Simulation summary

Calculations on V_{Al}^{0} in AlRuCrHf (F-43m) (32 atoms per supercell) with PBEsol (remark: doubtful: the moment doesn't fit the electron count, so bands are partly filled on this k-mesh) yield a total spin moment ms of the cell of 25.44 μB and a largest local spin magnetic moment μ_spin of 2.964 μB.
Calculations on Sn_{I} (site 3 of 4) in PdBaI4O12 (P1) (8.33% Sn doping) with LDA yield a total spin moment ms of the cell of 0.999 μB and a largest local spin magnetic moment μ_spin of 0.361 μB.